MgAuSb (#216), +2% biaxial strain parallel to (001) / DFT-LDA (remark: without LO-TO splitting) / top zone-centre optical mode: 213 cm^-1
ScHfTi5Nb (#38) / MACE-MPA-0 (machine-learned potential) (remark: without LO-TO splitting) / top zone-centre optical mode: 205 cm^-1
Ru7Mn3 (P3m1) / PET-OMat-S (machine-learned potential) (remark: without LO-TO splitting) / top zone-centre optical mode: 281 cm^-1
nickeline (NiAs) (P63/mmc), +3% biaxial strain in the (10-10) plane / r2SCAN meta-GGA (remark: without LO-TO splitting) / top zone-centre optical mode: 248 cm^-1
Ti2Rh3 (#71) / PET-MAD-S 1.6 (machine-learned potential) (remark: without LO-TO splitting) / top zone-centre optical mode: 296 cm^-1
Li3SbO4 (#139) / PET-OMat-S (machine-learned potential) (remark: without LO-TO splitting) / top zone-centre optical mode: 684 cm^-1
HgAsP (#160) / HSE06 hybrid DFT (remark: doubtful: it relaxed to a cell whose proportions differ from the given one's by over 8%; without LO-TO splitting) / top zone-centre optical mode: 433 cm^-1
Hf4CN (#109) / DFT (PBEsol) (remark: without LO-TO splitting) / top zone-centre optical mode: 642 cm^-1
V2GaB (#194) / PET-OMAD-S (machine-learned potential) (remark: without LO-TO splitting) / top zone-centre optical mode: 774 cm^-1
Mg6Co2Ag (P-3m1) / DFT (PBEsol) (remark: without LO-TO splitting) / top zone-centre optical mode: 329 cm^-1
Ti6CoCu (I4/mmm) / DFT (PBEsol) (remark: without LO-TO splitting) / top zone-centre optical mode: 293 cm^-1
PtNi2Si4 (#166) / HSE06 hybrid DFT (remark: without LO-TO splitting) / top zone-centre optical mode: 389 cm^-1
Au2LiSb (#123) / PET-MAD-S 1.6 (machine-learned potential) (remark: without LO-TO splitting) / top zone-centre optical mode: 380 cm^-1
Nb15Co (#65) / SevenNet-0 (machine-learned potential) (remark: without LO-TO splitting) / top zone-centre optical mode: 168 cm^-1
ZrPt5Co2 (#139) / SevenNet-l3i5 (machine-learned potential) (remark: without LO-TO splitting) / top zone-centre optical mode: 248 cm^-1
Pd2Pt6Ga (#44) / PET-MAD-S 1.6 (machine-learned potential) (remark: without LO-TO splitting) / top zone-centre optical mode: 204 cm^-1
NaAlSiTe4 (#82) / vdW-DF-C09 (remark: without LO-TO splitting) / top zone-centre optical mode: 362 cm^-1
Mg2AuAlTe4 (#121) / vdW-DF-cx (remark: without LO-TO splitting) / top zone-centre optical mode: 307 cm^-1
PtPdGe2Si2 (R-3m) / MACE-MPA-0 (machine-learned potential) (remark: without LO-TO splitting) / top zone-centre optical mode: 233 cm^-1
ScGaB2O6 (R-3) / DFT (PBEsol) (remark: without LO-TO splitting) / top zone-centre optical mode: 1220 cm^-1
Fe2Co3Ge (#12) / PET-OMat-S (machine-learned potential) (remark: without LO-TO splitting) / top zone-centre optical mode: 287 cm^-1
YPd2Zn3 (P6/mmm) / HSE06 hybrid DFT (remark: without LO-TO splitting) / top zone-centre optical mode: 252 cm^-1
TaVPt8 (#65) / PET-OMAD-S (machine-learned potential) (remark: without LO-TO splitting) / top zone-centre optical mode: 262 cm^-1
BaPb2Te3 (P-3m1) / PET-MAD-S 1.6 (machine-learned potential) (remark: without LO-TO splitting) / top zone-centre optical mode: 134 cm^-1